{"formula": "IrSn", "sg": "P2_13", "xc": "DFT-PBEsol", "formation enthalpy [eV per atom]": -0.09}
{"formula": "BaNiO2", "sg": "Cmcm", "xc": "DFT (r2SCAN)", "magnetic moment [μ_B/atom]": 0.00}